Relaxed structures from a DFT study of the aqueous equilibrium [Ca(C2H6O7P2)(H2O)5] + H2O ⇌ [Ca(C2H5O7P2)(H2O)6]⁻ + H⁺; ligand, in any protonation state: 1-hydroxyethane-1,1-diphosphonate

They can include metastable forms and fragments. Learned potentials proposed many of the starting structures.

A dissolved species (2 C, 1 Ca, 15 H, 12 O and 2 P atoms, charge -1, singlet), relaxed in B3LYP-D4 in a continuum of water:
32
pbc="F F F"
Ca 1.229 -1.184 -0.169
O 0.448 0.794 -1.221
P 0.111 2.13 -0.536
O 1.064 2.411 0.643
O -0.017 3.284 -1.506
C -1.539 1.874 0.333
C -2.715 2.473 -0.434
O -1.452 2.516 1.625
P -1.833 0.083 0.667
O -0.582 -0.527 1.265
O -2.999 0.102 1.794
O -2.426 -0.639 -0.515
H -2.794 2.032 -1.437
H -2.574 3.558 -0.543
H -3.663 2.295 0.098
O 0.991 -2.649 1.809
O 2.624 0.353 1.02
O 2.361 -0.631 -2.328
O -0.537 -2.369 -1.312
O 2.907 -2.886 -0.455
H -0.494 2.598 1.809
H -2.753 0.625 2.577
H 0.816 -3.601 1.761
H 0.144 -2.234 2.061
H 2.838 0.235 1.956
H 2.08 1.203 0.959
H 2.213 -1.126 -3.148
H 1.726 0.122 -2.344
H -0.51 -2.486 -2.273
H -1.336 -1.801 -1.129
H 3.119 -3.616 0.147
H 3.552 -2.941 -1.176

A dissolved species (2 C, 1 Ca, 13 H, 11 O and 2 P atoms, charge -1, singlet), relaxed in B3LYP-D4 in a continuum of water:
29
pbc="F F F"
Ca -0.546 -0.288 -1.562
O -1.525 0.001 0.484
P -1.086 0.439 1.873
O -0.916 2.043 1.896
O -1.994 0.05 3.002
C 0.649 -0.165 2.137
C 1.135 0.194 3.537
O 0.63 -1.606 2.036
P 1.784 0.497 0.799
O 1.432 -0.385 -0.415
O 1.348 1.962 0.562
O 3.219 0.356 1.252
H 0.464 -0.228 4.3
H 2.147 -0.207 3.698
H 1.169 1.284 3.674
O -1.134 -2.605 -1.417
O 0.657 -0.811 -3.565
O -2.451 0.118 -2.959
O -0.132 2.082 -1.633
H -0.091 2.262 1.366
H 0.663 -1.831 1.09
H -1.383 -3.025 -0.579
H -0.753 -3.313 -1.959
H 1.598 -1.037 -3.622
H 0.3 -0.952 -4.456
H -3.165 -0.512 -3.147
H -2.817 0.993 -3.162
H 0.316 2.506 -2.38
H 0.484 2.176 -0.848

A dissolved species (2 C, 1 Ca, 17 H, 13 O and 2 P atoms, charge -1, singlet), relaxed in B3LYP-D4 in a continuum of water:
35
pbc="F F F"
Ca 0.246 -1.79 0.604
O -1.321 0.788 -1.948
P -0.038 1.564 -2.091
O 1.236 0.808 -2.366
O -0.304 2.57 -3.345
C 0.16 2.683 -0.643
C -0.952 3.74 -0.614
O 1.44 3.336 -0.795
P 0.213 1.754 0.99
O 0.874 0.391 0.744
O -1.227 1.594 1.486
O 1.071 2.678 1.849
H -1.949 3.279 -0.639
H -0.856 4.412 -1.48
H -0.875 4.345 0.302
O 1.724 -1.59 -1.341
O -1.855 -0.937 1.586
O 0.455 -1.929 3.065
O -1.284 -1.783 -1.309
O -0.783 -3.996 0.75
O 2.199 -3.187 1.056
H 0.496 3.034 -3.644
H 1.756 3.492 0.117
H 1.549 -0.7 -1.762
H 1.652 -2.234 -2.06
H -2.648 -1.078 1.05
H -1.692 0.06 1.564
H 1.286 -1.678 3.499
H -0.229 -1.417 3.524
H -2.199 -2.049 -1.139
H -1.339 -0.829 -1.603
H -1.735 -4.119 0.616
H -0.543 -4.626 1.447
H 3.043 -3.037 0.604
H 2.43 -3.548 1.925

A dissolved species (2 C, 1 Ca, 17 H, 13 O and 2 P atoms, charge -1, singlet), relaxed in B3LYP-D4 in a continuum of water:
35
pbc="F F F"
Ca -0.379 -0.713 -1.326
O 1.424 0.713 -0.371
P 1.088 1.77 0.658
O 2.388 2.716 0.886
O -0.034 2.713 0.306
C 0.852 0.978 2.308
C 0.347 2.001 3.322
O 2.16 0.521 2.724
P -0.259 -0.539 2.182
O -1.127 -0.618 3.419
O 0.765 -1.682 2.062
O -1.072 -0.377 0.885
H 1.018 2.874 3.365
H -0.659 2.353 3.057
H 0.302 1.544 4.32
O -1.323 -2.991 -1.215
O 1.293 -2.311 -0.431
O -1.267 -1.102 -3.589
O 1.569 -0.289 -2.843
O -1.071 1.575 -1.893
O -3.048 -0.51 -0.86
H 3.166 2.216 1.189
H 2.172 -0.438 2.524
H -2.045 -3.317 -1.774
H -0.659 -3.697 -1.213
H 2.207 -2.051 -0.613
H 1.161 -2.122 0.55
H -1.167 -0.406 -4.257
H -2.186 -1.4 -3.677
H 1.45 0.251 -3.639
H 1.9 0.325 -2.154
H -0.776 2.124 -1.118
H -2.03 1.699 -1.951
H -3.541 -1.344 -0.86
H -2.619 -0.467 0.026

A dissolved species with 12 outer waters (2 C, 1 Ca, 37 H, 23 O and 2 P atoms, charge -1, singlet), relaxed in B3LYP-D4 in a continuum of water:
65
pbc="F F F"
Ca 0.087 -0.221 -1.249
O -1.052 0.668 0.554
P -0.71 1.306 1.891
O -0.392 2.863 1.699
O -1.786 1.175 2.94
C 0.904 0.595 2.462
C 1.266 1.133 3.843
O 0.762 -0.838 2.571
P 2.226 0.955 1.188
O 1.962 -0.123 0.118
O 1.961 2.37 0.661
O 3.591 0.786 1.837
H 0.481 0.878 4.571
H 2.214 0.691 4.179
H 1.378 2.226 3.823
O -0.57 -2.376 -0.508
O 1.499 -1.351 -2.882
O -1.425 -0.175 -3.116
O 0.698 2.047 -1.769
H 0.499 2.933 1.238
H 0.945 -1.225 1.696
H -1.433 -2.522 -0.05
H -0.46 -3.086 -1.173
H 2.446 -1.31 -2.595
H 1.416 -0.895 -3.752
H -1.768 -1.066 -3.389
H -2.222 0.391 -2.969
H -0.11 2.615 -1.809
H 1.183 2.319 -0.951
O 0.141 -3.726 -2.846
H 0.769 -2.97 -2.947
H 0.623 -4.525 -3.105
O -1.682 3.407 -1.836
H -2.377 2.733 -2.025
H -1.776 4.07 -2.536
O 4.599 2.736 3.409
H 5.277 3.171 2.873
H 4.225 2.032 2.817
O 0.593 0.126 -5.024
H -0.235 0.124 -4.492
H 0.371 -0.343 -5.842
O -2.174 -2.675 -3.875
H -2.915 -3.008 -3.346
H -1.383 -3.168 -3.547
O -3.501 1.367 -2.312
H -3.695 0.86 -1.478
H -4.348 1.501 -2.763
O -1.922 -1.591 3.254
H -2.1 -0.623 3.232
H -0.954 -1.604 3.105
O -1.855 2.748 5.162
H -1.825 2.187 4.347
H -2.699 3.218 5.104
O 3.855 -1.054 -1.553
H 3.258 -0.712 -0.836
H 4.245 -1.865 -1.195
O -2.914 -2.491 0.883
H -3.389 -3.325 1.011
H -2.599 -2.214 1.785
O 4.545 -1.751 1.914
H 4.097 -2.2 1.183
H 4.189 -0.825 1.883
O -3.659 0.108 0.051
H -3.636 -0.86 0.197
H -2.738 0.38 0.288

A dissolved species with 12 outer waters (2 C, 1 Ca, 41 H, 25 O and 2 P atoms, charge -1, singlet), relaxed in B3LYP-D4 in a continuum of water:
71
pbc="F F F"
Ca -0.494 -1.746 0.558
O -1.947 0.967 -2.399
P -0.554 1.541 -2.494
O 0.561 0.528 -2.654
O -0.541 2.529 -3.755
C -0.228 2.653 -1.052
C -1.173 3.862 -1.073
O 1.133 3.106 -1.212
P -0.313 1.791 0.603
O 0.299 0.393 0.441
O -1.766 1.743 1.067
O 0.573 2.679 1.487
H -2.226 3.557 -1.091
H -0.969 4.476 -1.962
H -1.009 4.484 -0.18
O 0.654 -1.973 -1.658
O -2.504 -0.729 1.65
O -0.224 -2.078 3.026
O -2.146 -1.505 -1.26
O -1.32 -4.021 0.471
O 1.755 -2.659 1.104
H 0.371 2.842 -4.033
H 1.443 3.354 -0.322
H 0.558 -1.08 -2.086
H 1.622 -2.114 -1.605
H -3.346 -0.876 1.164
H -2.284 0.234 1.486
H 0.609 -1.649 3.328
H -0.941 -1.76 3.62
H -3.073 -1.509 -0.955
H -2.053 -0.631 -1.716
H -1.055 -4.38 -0.408
H -0.832 -4.538 1.148
H 2.435 -2.599 0.4
H 2.126 -2.163 1.866
O -4.645 -0.895 -0.085
H -5.591 -1.042 0.06
H -4.529 0.071 -0.304
O -3.908 1.631 -0.632
H -3.227 1.747 0.076
H -3.322 1.448 -1.404
O 3.366 -2.103 -1.043
H 3.385 -1.147 -0.769
H 4.256 -2.337 -1.342
O -0.332 4.939 2.626
H -0.017 4.091 2.211
H -0.314 4.767 3.579
O 0.277 -4.799 2.671
H 0.047 -3.888 2.968
H 1.095 -4.645 2.169
O 3.064 1.337 -2.941
H 2.133 0.979 -2.872
H 3.561 0.671 -3.439
O 2.285 -1.024 3.314
H 2.467 -0.088 3.025
H 2.881 -1.197 4.057
O 2.818 1.469 2.382
H 1.972 1.933 2.14
H 3.15 1.183 1.505
O -2.453 -1.071 4.319
H -2.65 -0.917 3.358
H -3.078 -1.755 4.602
O 1.904 3.342 -4.444
H 2.083 3.211 -5.388
H 2.458 2.669 -3.978
O 2.985 0.429 -0.225
H 3.097 0.909 -1.071
H 2.007 0.405 -0.065
O -0.507 -4.437 -2.142
H 0.213 -5.065 -2.302
H -0.073 -3.551 -2.119

A dissolved species with 12 outer waters (2 C, 1 Ca, 43 H, 26 O and 2 P atoms, charge -1, singlet), relaxed in B3LYP-D4 in a continuum of water:
74
pbc="F F F"
Ca -0.164 -1.721 0.549
O -2.384 1.106 -1.972
P -1.096 1.642 -2.543
O -0.108 0.616 -3.052
O -1.493 2.611 -3.765
C -0.288 2.766 -1.315
C -1.141 4.013 -1.057
O 0.98 3.165 -1.882
P 0.115 1.882 0.279
O 0.479 0.438 -0.065
O -1.088 1.981 1.217
O 1.33 2.669 0.793
H -2.162 3.751 -0.753
H -1.191 4.623 -1.97
H -0.688 4.621 -0.259
O 0.155 -1.824 -1.999
O -1.493 -0.397 2.251
O -0.583 -3.237 2.44
O -2.381 -1.228 -0.551
O -1.027 -4.053 -0.202
O 1.707 -3.31 0.184
H -0.688 2.981 -4.222
H 1.57 3.356 -1.127
H 0.047 -0.909 -2.375
H -0.554 -2.347 -2.412
H -2.454 -0.572 2.211
H -1.392 0.535 1.895
H -0.287 -3.193 3.381
H -0.632 -4.177 2.217
H -3.112 -1.109 0.095
H -2.353 -0.377 -1.059
H -0.142 -4.4 -0.403
H -1.494 -3.997 -1.061
H 2.307 -3.431 0.952
H 2.275 -3.068 -0.582
O 1.631 -1.048 2.305
H 2.237 -0.329 1.996
H 1.207 -0.698 3.118
O 0.016 -0.304 4.452
H -0.024 0.54 4.923
H -0.677 -0.271 3.74
O 0.242 -2.945 5.049
H -0.425 -3.242 5.685
H 0.152 -1.963 5.019
O 3.057 -3.326 2.617
H 4.004 -3.122 2.604
H 2.602 -2.445 2.635
O -3.652 1.915 0.347
H -3.391 1.674 -0.57
H -2.757 2.02 0.76
O 0.918 3.603 -4.61
H 1.069 3.751 -3.651
H 1.445 2.794 -4.766
O 2.838 -2.382 -2.165
H 1.869 -2.303 -2.326
H 3.05 -1.469 -1.854
O -2.368 -3.154 -2.441
H -3.177 -3.383 -2.92
H -2.603 -2.431 -1.806
O 2.318 1.122 -4.026
H 2.546 0.402 -4.633
H 1.398 0.914 -3.707
O 3.323 0.972 1.448
H 2.616 1.649 1.27
H 3.555 0.682 0.546
O 2.932 0.254 -1.329
H 2.026 0.317 -0.935
H 2.848 0.652 -2.22
O 0.91 4.627 2.592
H 0.088 4.39 3.045
H 1.043 3.9 1.927
O -4.18 -0.494 1.425
H -5.116 -0.703 1.556
H -4.137 0.432 1.059
